Computed values

Within PET-OMAD-S (machine-learned potential), MgLu2HfO6 in R-3, rhombohedral (remark: without LO-TO splitting) is found to have a highest zone-center phonon of 645 cm⁻¹.

Within DFT-PBEsol, La2Ga2TeSe3 in Pm, monoclinic (remark: without LO-TO splitting) is found to have a highest zone-center phonon of 209 cm⁻¹.

Within PET-OMat-S (machine-learned potential), Hf2ZnN in P6_3/mmc, hexagonal (at 6 GPa) (remark: without LO-TO splitting) is found to have a highest zone-center phonon of 557 cm⁻¹.

CrFe4Co in F-43m, cubic (in the CrFe4Pd lattice) was studied in DFT-r2SCAN (remark: without LO-TO splitting), where its highest zone-center phonon equals 405 cm⁻¹.

Within DFT-PBEsol, GaAl2NP2 in P3m1, trigonal (remark: without LO-TO splitting) is found to have a highest zone-center phonon of 574 cm⁻¹.

Au2CuSn in R3m (-1.5% biaxial strain in the (10-10) plane, other dimensions held) was studied in DFT-PBEsol (remark: without LO-TO splitting), where its highest zone-center phonon equals 207 cm⁻¹.

Within DFT-r2SCAN, Cs3AuCl2 in I4/mmm, tetragonal (remark: without LO-TO splitting) is found to have a highest zone-center phonon of 114 cm⁻¹.

In2SbBi in I-42d, tetragonal was studied in MACE-MPA-0 (machine-learned potential) (remark: without LO-TO splitting), where its highest zone-center phonon equals 167 cm⁻¹.

Within AM05, Ag2TeI4 in I4/m (remark: without LO-TO splitting) is found to have a highest zone-center phonon of 139 cm⁻¹.

Within MACE-MPA-0 (machine-learned potential), GaAlNP in R3m, rhombohedral (remark: without LO-TO splitting) is found to have a highest zone-center phonon of 591 cm⁻¹.

TaNbAg3 in Cmcm was studied in DFT-r2SCAN (remark: without LO-TO splitting), where its highest zone-center phonon equals 198 cm⁻¹.

Within DFT-PBEsol, In3AlP3Bi in Cm (remark: without LO-TO splitting) is found to have a highest zone-center phonon of 389 cm⁻¹.

BiInO3 in Pna2_1, orthorhombic ((010) in-plane biaxial strain of +0.5%) was studied in DFT-HSE06 (remark: without LO-TO splitting), where its highest zone-center phonon equals 604 cm⁻¹.

NbP2 in C2/m was studied in DFT-r2SCAN (remark: without LO-TO splitting), where its highest zone-center phonon equals 439 cm⁻¹.

Within PET-OMAD-S (machine-learned potential), Ca3AlN3 in P4/mmm (remark: without LO-TO splitting) is found to have a highest zone-center phonon of 985 cm⁻¹.

Within DFT-PBEsol, D022 WNi3 (remark: without LO-TO splitting) is found to have a highest zone-center phonon of 269 cm⁻¹.

Within DFT-PBEsol, Pb2SrHf2O7 in I4/mmm, tetragonal (remark: without LO-TO splitting) is found to have a highest zone-center phonon of 735 cm⁻¹.

Within DFT-PBEsol, Ca2Al3 in Fdd2 (remark: without LO-TO splitting) is found to have a highest zone-center phonon of 354 cm⁻¹.

Ti3MoRu2 in P4/mmm, tetragonal was studied in PET-OMat-S (machine-learned potential) (remark: without LO-TO splitting), where its highest zone-center phonon equals 332 cm⁻¹.

Within DFT-PBEsol, D019 Fe3Sn (+3.6% [11-20]/[0001] shear strain) (remark: without LO-TO splitting) is found to have a highest zone-center phonon of 272 cm⁻¹.

CrCu5 in Cmmm, orthorhombic was studied in PET-OMat-S (machine-learned potential) (remark: not the ground state; without LO-TO splitting), where its highest zone-center phonon equals 255 cm⁻¹.

Within PET-OMat-S (machine-learned potential), CoAuBi3 in P21/m (+2% biaxial strain in the (001) plane, other dimensions held) (remark: without LO-TO splitting) is found to have a highest zone-center phonon of 192 cm⁻¹.

AlB3As4 in R3m, rhombohedral (at 20 GPa) was studied in PET-MAD-S 1.6 (machine-learned potential) (remark: without LO-TO splitting), where its highest zone-center phonon equals 775 cm⁻¹.

Within DFT-r2SCAN, AgCuHgSnSe4 in I-4, tetragonal (remark: without LO-TO splitting) is found to have a highest zone-center phonon of 224 cm⁻¹.